Calculated properties

r²SCAN predicts that Ti2Pd9Bi in P4/mmm has an interband part of Im ε(ω) at a photon energy of 0.5 eV of 42, an interband part of Im ε(ω) at a photon energy of 0.75 eV of 52, an interband part of Im ε(ω) at a photon energy of 1 eV of 46, an interband part of Im ε(ω) at a photon energy of 1.25 eV of 44, an interband part of Im ε(ω) at a photon energy of 1.5 eV of 39 and an interband part of Im ε(ω) at a photon energy of 2 eV of 42. r²SCAN gives Co3Pd in I4/mmm an interband part of Im ε(ω) at a photon energy of 0.5 eV of 69, an interband part of Im ε(ω) at a photon energy of 0.75 eV of 42, an interband part of Im ε(ω) at a photon energy of 1 eV of 38, an interband part of Im ε(ω) at a photon energy of 1.25 eV of 29, an interband part of Im ε(ω) at a photon energy of 1.5 eV of 23 and an interband part of Im ε(ω) at a photon energy of 2 eV of 22. r²SCAN gives Ag5(SeO4)F2 in Amm2 an interband part of Im ε(ω) at a photon energy of 3 eV of 1.1 and an interband part of Im ε(ω) at a photon energy of 5 eV of 1.8. r²SCAN gives Rh3SnH in Pm-3m an interband part of Im ε(ω) at a photon energy of 3 eV of 17 and an interband part of Im ε(ω) at a photon energy of 5 eV of 4.9. r²SCAN predicts that Sr3In2Sn3 in Cmcm has an interband part of Im ε(ω) at a photon energy of 0.5 eV of 43, an interband part of Im ε(ω) at a photon energy of 0.75 eV of 31, an interband part of Im ε(ω) at a photon energy of 1 eV of 24, an interband part of Im ε(ω) at a photon energy of 1.25 eV of 18, an interband part of Im ε(ω) at a photon energy of 1.5 eV of 17 and an interband part of Im ε(ω) at a photon energy of 2 eV of 25. r²SCAN gives CaPdAu11 in C2/m an interband part of Im ε(ω) at a photon energy of 3 eV of 9.9 and an interband part of Im ε(ω) at a photon energy of 5 eV of 5.3. r²SCAN predicts that La2PdZn in P2_1/m has an interband part of Im ε(ω) at a photon energy of 0.5 eV of 79, an interband part of Im ε(ω) at a photon energy of 0.75 eV of 56, an interband part of Im ε(ω) at a photon energy of 1 eV of 43, an interband part of Im ε(ω) at a photon energy of 1.25 eV of 32, an interband part of Im ε(ω) at a photon energy of 1.5 eV of 23 and an interband part of Im ε(ω) at a photon energy of 2 eV of 12. r²SCAN+rVV10 gives La6RuIr2Cl3 in C2/m an interband part of Im ε(ω) at a photon energy of 3 eV of 11 and an interband part of Im ε(ω) at a photon energy of 5 eV of 7.9. r²SCAN predicts that Sr2Ga3Al in Fmmm has an interband part of Im ε(ω) at a photon energy of 0.5 eV of 17, an interband part of Im ε(ω) at a photon energy of 0.75 eV of 20, an interband part of Im ε(ω) at a photon energy of 1 eV of 16, an interband part of Im ε(ω) at a photon energy of 1.25 eV of 11, an interband part of Im ε(ω) at a photon energy of 1.5 eV of 19 and an interband part of Im ε(ω) at a photon energy of 2 eV of 12. r²SCAN predicts that Ca4IrCu in C2/c has an interband part of Im ε(ω) at a photon energy of 0.5 eV of 63, an interband part of Im ε(ω) at a photon energy of 0.75 eV of 45, an interband part of Im ε(ω) at a photon energy of 1 eV of 34, an interband part of Im ε(ω) at a photon energy of 1.25 eV of 24, an interband part of Im ε(ω) at a photon energy of 1.5 eV of 17 and an interband part of Im ε(ω) at a photon energy of 2 eV of 10. r²SCAN gives Hf6As2S in C2/m an interband part of Im ε(ω) at a photon energy of 3 eV of 14 and an interband part of Im ε(ω) at a photon energy of 5 eV of 9.2. r²SCAN predicts that carrollite (CuCo2S4) has an interband part of Im ε(ω) at a photon energy of 3 eV of 9.5 and an interband part of Im ε(ω) at a photon energy of 5 eV of 2.6. r²SCAN gives HfSe in P-6m2 an interband part of Im ε(ω) at a photon energy of 3 eV of 15 and an interband part of Im ε(ω) at a photon energy of 5 eV of 8.2. r²SCAN predicts that Nb3In in P4/mmm has an interband part of Im ε(ω) at a photon energy of 3 eV of 21 and an interband part of Im ε(ω) at a photon energy of 5 eV of 12. r²SCAN+rVV10 gives Sc4BiSbTe2 in P2/m an interband part of Im ε(ω) at a photon energy of 0.5 eV of 5.0, an interband part of Im ε(ω) at a photon energy of 0.75 eV of 3.9, an interband part of Im ε(ω) at a photon energy of 1 eV of 5.3, an interband part of Im ε(ω) at a photon energy of 1.25 eV of 7.4, an interband part of Im ε(ω) at a photon energy of 1.5 eV of 8.1 and an interband part of Im ε(ω) at a photon energy of 2 eV of 9.0. r²SCAN predicts that NiSn in P6/mmm has an interband part of Im ε(ω) at a photon energy of 0.5 eV of 75, an interband part of Im ε(ω) at a photon energy of 0.75 eV of 39, an interband part of Im ε(ω) at a photon energy of 1 eV of 24, an interband part of Im ε(ω) at a photon energy of 1.25 eV of 27, an interband part of Im ε(ω) at a photon energy of 1.5 eV of 24 and an interband part of Im ε(ω) at a photon energy of 2 eV of 13. r²SCAN gives Y6PtAu5 in Immm an interband part of Im ε(ω) at a photon energy of 3 eV of 6.4 and an interband part of Im ε(ω) at a photon energy of 5 eV of 8.1. r²SCAN predicts that Na2PdH2 in I4/mmm has an interband part of Im ε(ω) at a photon energy of 0.5 eV of 0.00, an interband part of Im ε(ω) at a photon energy of 0.75 eV of 5.6, an interband part of Im ε(ω) at a photon energy of 1 eV of 17, an interband part of Im ε(ω) at a photon energy of 1.25 eV of 12, an interband part of Im ε(ω) at a photon energy of 1.5 eV of 10 and an interband part of Im ε(ω) at a photon energy of 2 eV of 8.3. r²SCAN predicts that Ni2Ge in P2_1/m has an interband part of Im ε(ω) at a photon energy of 0.5 eV of 79, an interband part of Im ε(ω) at a photon energy of 0.75 eV of 51, an interband part of Im ε(ω) at a photon energy of 1 eV of 38, an interband part of Im ε(ω) at a photon energy of 1.25 eV of 43, an interband part of Im ε(ω) at a photon energy of 1.5 eV of 33 and an interband part of Im ε(ω) at a photon energy of 2 eV of 19. r²SCAN predicts that Ba2AgGe3 in Fmmm has an interband part of Im ε(ω) at a photon energy of 3 eV of 13 and an interband part of Im ε(ω) at a photon energy of 5 eV of 7.0. r²SCAN predicts that Ca2NiPtP2 in Pmc2_1 has an interband part of Im ε(ω) at a photon energy of 0.5 eV of 1.7, an interband part of Im ε(ω) at a photon energy of 0.75 eV of 1.3, an interband part of Im ε(ω) at a photon energy of 1 eV of 11, an interband part of Im ε(ω) at a photon energy of 1.25 eV of 20, an interband part of Im ε(ω) at a photon energy of 1.5 eV of 20 and an interband part of Im ε(ω) at a photon energy of 2 eV of 18. r²SCAN predicts that Ca2Pd5InAl2 in P4/mbm has an interband part of Im ε(ω) at a photon energy of 3 eV of 5.6 and an interband part of Im ε(ω) at a photon energy of 5 eV of 5.6. r²SCAN predicts that Y2CuGe6 in Amm2 has an interband part of Im ε(ω) at a photon energy of 3 eV of 16 and an interband part of Im ε(ω) at a photon energy of 5 eV of 8.0. r²SCAN gives HfTaIr6 in P4/mmm an interband part of Im ε(ω) at a photon energy of 3 eV of 29 and an interband part of Im ε(ω) at a photon energy of 5 eV of 14.